Calculated properties

Compound; Space group; System; Method; Remark; Result
Ge(100)-(2×1):OH,H with one OH and one H per dimer and the OH groups aligned along one side of the row; -; reaction O-H* + Sn(NMe2)4 → O-Sn(NMe2)3* + HNMe2 (first ligand exchange), in-plane supercell area 1.28 nm²; r2SCAN+rVV10; -; "ΔZPE‡ (transition state minus adsorbed state) -0.07 eV; ZPE correction to the transition state energy, referenced to the separated reactants -0.05 eV; zero-point energy correction to the adsorption energy before reaction 0.02 eV; ZPE contribution to the overall reaction energy, with reactants and products both at infinite separation 0.02 eV"
pristine Cu(110); -; "surface Cu atom (bonded to 7 Cu, and to Cl of the adsorbate; 0.1 Å above the adsorbate-free surface's top heavy atom; one of 4 alike) beside the adsorbed product of the step MoCl5 → MoCl4* + Cl*, coverage = 0.93/nm2"; r2SCAN on r2SCAN+rVV10 geometries; the product may have lower forms; "initial-state Bader charge of Cu (no core hole) 0.16 e; Bader charge of Cu with the core hole (hole charge included) 0.63 e; spread of the Cu 2p3/2 initial-state shifts across like atoms (highest minus lowest) 0.16 eV"
bixbyite In2O3; -; Mg-on-In substitution neighboring a missing In atom (Mg_In–V_In), global-minimum configuration found for each charge state; r²SCAN; "the pair may not be bound; not checked against measurements"; "relaxation volume in charge state -3 with the Fermi level at the valence band maximum 3.6 Å³; Ω_rel for q = -3 with EF at the conduction-band minimum -12.6 Å³"
pristine AlN(10-10); -; "surface Al atom (bonded to 3 N, and to Ru of the adsorbate; 0.3 Å above the adsorbate-free surface's top heavy atom) beside intact adsorbed Ru(EtCp)2, coverage = 0.59/nm2"; HSE06 ΔSCF on r2SCAN+rVV10 geometries; "its lab check passed, but had no case like this; partly dissociated, with a bond stretched by over 18%"; ΔBE(Al 2p3/2) vs. the substrate peak 0.22 eV
H abstraction from the hfac ligand, Rh(hfac)(CO)2* → Rh(CF3C(O)CC(CF3)O)(CO)2* + H*, on CO-covered Rh(211) (5.6 nm⁻²); -; 1.78 nm² cell, hfac: hexafluoroacetylacetonate; r2SCAN+rVV10//rev-vdW-DF2; "the same calculation in rev-vdW-DF2 missed its lab check on clean surfaces' barriers; the slab's lower magnetic state isn't used"; "forward activation barrier from the adsorbed reactant 1.02 eV; TS energy vs. gas-phase reactant -2.30 eV"
alpha-Al2O3; R-3c; Cr on Al's site, charge -1, spin 2, about C1 symmetry, nucleus: Al with 6 O at 1.81 to 1.99 Å, 3.2 Å from the atom with the most spin; HSE06; the isotropic part lacks core polarization; "²⁷Al isotropic hyperfine coupling constant 2.87 MHz; ²⁷Al anisotropic hyperfine constant b (A∥ = a + 2b) 0.64 MHz"
reaction Al(CH3CH(CH2)CH3)3* + ZrCpCl3* → Al(CH3CH(CH2)CH3)3Cl* + ZrCpCl2* on Al-terminated D023-ZrAl3(110); -; -; harmonic transition-state theory on RPBE//rev-vdW-DF2; "only an estimate, as no saddle converged; a reactant or product has no intact minimum"; log10 of the backward rate constant in site⁻¹ s⁻¹ at 300 °C and unit coverages 3.1
amorphous GaZnO_x (Ga/Zn = 1/5); -; "Ga atom (bonded to 4 O; 3.12 Å from the defect) at interstitial H (charge -1; as a hydroxyl; nearest metals Zn at 2.4 Å, Zn at 2.4 Å, Zn at 2.5 Å, Ga at 2.6 Å and Zn at 2.8 Å)"; r²SCAN; "not checked against measurements; a learned potential made the glass; metals trap two of the electrons, and in HSE06 such forms are almost never as stable as charge +1; without the cell's charged background, about 0.2 eV higher per unit of positive charge; with the core hole its sign may differ"; "initial-state Ga 1s core-level binding energy shift relative to the Ga average in the defect-free film -0.07 eV; Ga 1s BE shift (initial state only, same atom, defective minus pristine) 0.15 eV"
vapor-phase reaction CpMo(CO)2(allyl) + SiH2Cl2 ⟶ CpMo(CO)2H + SiHCl2CH2CHCH2; -; -; r2SCAN-D4//ωB97X-D3(BJ); not checked against measurements; enthalpy change of the reaction at 298 K 135.2 kJ mol⁻¹
reaction Zn(iPr-amd)(C2H5)* → Zn(iPr-amd)* + C2H5* on Co(0001); -; iPr-amd: N,N'-diisopropylacetamidinate; r2SCAN+rVV10//rev-vdW-DF2; the same calculation in rev-vdW-DF2 missed its lab check; "forward activation barrier from the adsorbed reactant 0.43 eV; TS energy vs. gas-phase reactant -2.21 eV"
wurtzite Al0.67Sc0.33N(0001) thin-film capacitor with its top and bottom Mo(110) electrodes shorted together; -; 8 cation planes thick, ordered alloy with zigzag chains of the rarer cation, at -1% biaxial strain, bcc Mo strained to fit the film, abrupt single-domain model, planes counted from the interface that the polarization points away from; r2SCAN+rVV10; "not checked against measurements; the electrode is strained by up to 5.3%"; "Fermi-level density of states of cation layer 7 0.010 per eV per cation; Fermi-level density of states of cation layer 8 0.055 per eV per cation"
RhAl; Pm-3m, cubic; under uniaxial tension along [111], all other stress components relaxed; r²SCAN; past the first instability in r2SCAN; effective elastic modulus of the slowest sound wave at tensile strain ε = 17.5% 16.8 GPa
NiAl; Pm-3m, cubic; randomly placed V atoms on Al sites, 6% of Al sites or 2.8 defects per 100 total sites, initial magnetic moments parallel; PBEsol; -; density of states at the Fermi level 0.44 states/(eV atom)
clean Si(001)-(2×1) with a single subsurface As dopant atom just under the site; -; reaction SiH2Cl2(g) → SiHCl2* + H* (dissociative adsorption) at the two atoms of one dimer (bare Si and bare Si), in-plane supercell area 2.36 nm²; rev-vdW-DF2//r2SCAN+rVV10; r2SCAN+rVV10 missed its lab check on barriers; "activation barrier relative to the adsorbed state 0.37 eV; energetic span δE, max(Ej − Ei) with state j after state i 0.37 eV"
amorphous In-Ga-Zn oxide (In:Ga:Zn = 2:1:1); -; O atom (neighbours Ga at 1.86 Å (which has 4 O), Zn at 1.92 Å (4 O), In at 2.14 Å (6 O)), defect-free, quenched sample 6, 1 eV broadening, energy scale calibrated to ZnO's measured peak; LAK with a full core hole on r2SCAN geometries; "such values missed their lab check; a learned potential made the glass"; "O K-edge XANES onset energy at σ = 0.25 Mb 531.87 eV; intensity-weighted mean energy of the O K-edge absorption (528–548 eV) 538.43 eV; E_peak (O K-edge XAS, peak 1 of 3) 533.4 eV; photon energy of O K-edge absorption peak 2 of 3 535.8 eV; energy position of peak 3 of 3 in the O K-edge absorption spectrum 537.6 eV"
4H-SiC; P6_3mc, hexagonal; Ir-on-Si substitution (Ir_Si), 4H polytype, charge 0, spin 1/2, on the hexagonal site of Si, about Cs symmetry, nucleus: C with 3 Si at 1.84 to 1.86 Å and 1 Ir at 2.05 Å, 2.05 Å from the atom with the most spin; r2SCAN on HSE06 geometries; in a test radical the isotropic part was over 25% off the all-electron value; "¹³C Fermi contact term a 37.2 MHz; ¹³C anisotropic hyperfine parameter b (A∥ = a + 2b) 13.3 MHz"